According to DFT (r2SCAN), a Sn_Sb center in Al8SbAs7 [F-43m, #216] (chemically ordered alloy) has a closest tin–aluminum distance, charge state 0 of 2.55 Å and a displacement of Sn from the lattice site in charge state 0 of 0.08 Å.